According to PET-OMat-S (machine-learned potential), In$_3$Al$_2$N$_4$As (space group No. 160) (-1% biaxial strain in the (10-10) plane) has a strain energy E$_s$ of 1.821 meV per atom and an average in-plane normal stress (+ tensile, − compressive) of -1.896 GPa.

According to DFT (r2SCAN), β-cristobalite SiO$_2$ (space group No. 122) (+3% shear strain between [110] and [001]) has a strain energy E$_s$ of 1.219 meV per atom and a shear stress τ of 0.725 GPa.

At the DFT (r2SCAN) level, InAl$_4$Sb$_5$ (space group No. 44) (+3% biaxial strain in the (001) plane) shows a strain energy E$_s$ of 13.33 meV per atom and an average in-plane normal stress (+ tensile, − compressive) of 2.258 GPa.

According to PET-OMat-S+D3(BJ) (machine-learned potential), AgBS$_2$ (space group No. 122) (-1% biaxial strain in the (001) plane) has a strain energy E$_s$ of 1.147 meV per atom and an average in-plane normal stress (+ tensile, − compressive) of -1.183 GPa.

According to DFT (PBEsol), FrK$_4$Br$_5$ (space group No. 71) (+1.2% uniaxial strain along [010]) has a strain energy E$_s$ of 0.494 meV per atom and a tension-positive uniaxial stress of 0.341 GPa.

According to MS-B86bl, chalcopyrite GaAlN$_2$ (+0.8% biaxial strain in the (100) plane) has a strain energy E$_s$ of 2.206 meV per atom and an average in-plane normal stress (+ tensile, − compressive) of 1.825 GPa.

According to PET-OMat-S (machine-learned potential), LaCoH6 (space group R-3m) (-1.5% biaxial strain in the (0001) plane) has a strain energy E$_s$ of 1.954 meV per atom and an average in-plane normal stress (+ tensile, − compressive) of -2.477 GPa.

According to PET-OMat-S (machine-learned potential), Cu$_2$CdSiS$_2$Te$_2$ (space group No. 5) (-1% uniaxial strain along [001]) has a strain energy E$_s$ of 0.332 meV per atom and a tension-positive uniaxial stress of -0.440 GPa.

According to BEEF-vdW, InSnF5 (space group Immm) (+1.5% biaxial strain in the (001) plane) has a strain energy E$_s$ of 1.623 meV per atom and an average in-plane normal stress (+ tensile, − compressive) of 1.074 GPa.

At the DFT (r2SCAN) level, wurtzite InAs (space group P63mc) (-1.5% biaxial strain in the (0001) plane) shows a strain energy E$_s$ of 5.175 meV per atom and an average in-plane normal stress (+ tensile, − compressive) of -1.968 GPa.

At the DFT (r2SCAN) level, Li$_2$O (space group No. 136) (+1.5% uniaxial strain along [100]) (remark: doubtful: the cell isn't fully relaxed) shows a strain energy E$_s$ of 0.660 meV per atom and a tension-positive uniaxial stress of -0.474 GPa.

According to MACE-MPA-0+D3(BJ) (machine-learned potential), Zn5SSe4 (space group R3m) (+1.2% biaxial strain in the (11-20) plane) has a strain energy E$_s$ of 2.426 meV per atom and an average in-plane normal stress (+ tensile, − compressive) of 1.452 GPa.

At the DFT (r2SCAN) level, RbCdClBr$_2$ (space group No. 11) (-0.75% biaxial strain in the (001) plane) shows a strain energy E$_s$ of 0.266 meV per atom and an average in-plane normal stress (+ tensile, − compressive) of -0.181 GPa.

According to PET-MAD-S 1.6 (machine-learned potential), AgInTe2O8 (space group C2/m) (-1.5% biaxial strain in the (001) plane) has a strain energy E$_s$ of 1.782 meV per atom and an average in-plane normal stress (+ tensile, − compressive) of -1.132 GPa.

According to PET-OMat-S (machine-learned potential), CaPb$_2$SnTe$_4$ (space group No. 10) (+2.4% uniaxial strain along [001]) has a strain energy E$_s$ of 2.336 meV per atom and a tension-positive uniaxial stress of 0.931 GPa.

At the DFT (LDA) level, K$_2$MgGeSe$_4$ (space group No. 121) (+1.2% biaxial strain in the (110) plane) shows a strain energy E$_s$ of 1.437 meV per atom and an average in-plane normal stress (+ tensile, − compressive) of 0.738 GPa.

At the DFT (PBEsol) level, In$_4$Al$_2$NSbAs$_4$ (space group No. 6) (+1.5% uniaxial strain along [100]) shows a strain energy E$_s$ of 1.360 meV per atom and a tension-positive uniaxial stress of 1.151 GPa.

According to DFT (PBEsol), TiNi$_2$ (space group No. 63) (+2% uniaxial strain along [010], other dimensions held) has a strain energy E$_s$ of 3.865 meV per atom and a tension-positive uniaxial stress of 5.089 GPa.

According to rVV10, HfZrTiS6 (space group #156) (under uniaxial strain of -0.75% in the [11-20] direction) has a strain energy E$_s$ of 0.493 meV per atom and a tension-positive uniaxial stress of -0.968 GPa.

According to DFT (PBEsol), InGaAl2P4 (space group No. 38) (under biaxial strain of +0.5% in the (001) plane) has a strain energy E$_s$ of 0.350 meV per atom and an average in-plane normal stress (+ tensile, − compressive) of 0.582 GPa.

At the r2SCAN+D3(BJ) level, InGa$_3$Te$_3$Se (space group No. 156) (-0.75% biaxial strain in the (0001) plane) shows a strain energy E$_s$ of 1.016 meV per atom and an average in-plane normal stress (+ tensile, − compressive) of -0.725 GPa.

At the DFT (PBEsol) level, CuSn$_2$GaO$_4$ (space group No. 12) (+3% uniaxial strain along [001]) shows a strain energy E$_s$ of 6.390 meV per atom and a tension-positive uniaxial stress of 4.856 GPa.

At the r2SCAN+SOC level, Cs$_5$AgCl$_4$ (space group No. 139) (-1.6% uniaxial strain along [001]) shows a strain energy E$_s$ of 1.076 meV per atom and a tension-positive uniaxial stress of -0.499 GPa.

According to PET-OMat-S (machine-learned potential), CdSe (space group Fm-3m) (+1% biaxial strain in the (001) plane) has a strain energy E$_s$ of 1.627 meV per atom and an average in-plane normal stress (+ tensile, − compressive) of 1.086 GPa.

At the PET-OMat-S (machine-learned potential) level, Zn$_5$S$_3$Te$_2$ (space group No. 5) (-1.5% uniaxial strain along [010]) shows a strain energy E$_s$ of 0.759 meV per atom and a tension-positive uniaxial stress of -0.691 GPa.

According to DFT (LDA), 10H-SiC (space group No. 156) (+1% uniaxial strain along [0001], other dimensions held) has a strain energy E$_s$ of 1.745 meV per atom and a tension-positive uniaxial stress of 5.497 GPa.

At the DFT (PBEsol) level, CdGaSbTe (space group No. 160) (+1.5% biaxial strain in the (0001) plane) shows a strain energy E$_s$ of 3.478 meV per atom and an average in-plane normal stress (+ tensile, − compressive) of 1.243 GPa.

According to DFT (PBEsol), Li2H4O2BrI (space group Pmm2) (-1% uniaxial strain along [001]) has a strain energy E$_s$ of 0.187 meV per atom and a tension-positive uniaxial stress of -0.349 GPa.

At the rVV10 level, 2H-WSe$_2$ (+3% shear strain between [11-20] and [0001]) shows a strain energy E$_s$ of 0.852 meV per atom and a shear stress τ of 0.415 GPa.

At the rVV10 level, PbCdBr$_2$I$_2$ (space group No. 12) (+3.38% shear strain between [010] and [001]) shows a strain energy E$_s$ of 1.392 meV per atom and a shear stress τ of 0.365 GPa.

According to DFT (PBEsol), Mg$_2$ZnO$_3$ (space group No. 139) (+1.2% uniaxial strain along [110]) has a strain energy E$_s$ of 0.811 meV per atom and a tension-positive uniaxial stress of 2.422 GPa.

According to PET-OMAD-S+D3(BJ) (machine-learned potential), BeHgZn2S4 (space group #160) (under uniaxial strain of +0.75% in the [1-100] direction) has a strain energy E$_s$ of 0.236 meV per atom and a tension-positive uniaxial stress of 0.552 GPa.